DFT results

Q: What does DFT (PBE) give for cubic NbAlPbLaO6 in F-43m (under biaxial strain of -1.5% in the (001) plane)?
A: The D(E) averaged from about 0.2 eV below to about 0.2 eV above EF is 0.527 states/eV per atom, the elastic strain energy is 4.665 meV/atom and the mean in-plane stress σ∥ (positive = tensile) is -4.249 GPa.